Simulation summary

| crystal | symmetry | system | observed | theory | result |
|---|---|---|---|---|---|
| Ga$_{3}$WMo$_{3}$Se$_{11}$ | P321 | - | - | r²SCAN | high-frequency dielectric constant ε$_{∞}$ (r2SCAN) 9.92 |
| delta3-MoN | - | - | MoN (hexagonal): density 9.18 g/cm³ (theoretical density) | r²SCAN | mass density 9.09 g/cm3; signed distance to the hull of all other phases (positive above) 32 meV atom⁻¹; E$_{coh}$ per atom 5.71 eV per atom; DOS at the Fermi level 0.34 per eV per atom |
| Sr$_{2}$Fe$_{2}$O$_{5}$ | Pbam | temperature: 300 | - | Boltzmann equation in r²SCAN | mean phonon Γ/ω (r2SCAN, 300 K) 2.8 %; coherence fraction κ$_{C}$/(κ$_{P}$ + κ$_{C}$) at 300 K from r2SCAN BTE calculations 12.30 % |
| CH | P6$_{3}$/mmc | - | - | r²SCAN+rVV10 | enthalpy of formation -0.12 eV per atom |